DFT results

## Li2O (Fm-3m), (111) surface, 5.3 Å film
GGA-PBE results
CBM depth below vacuum: 1.09 eV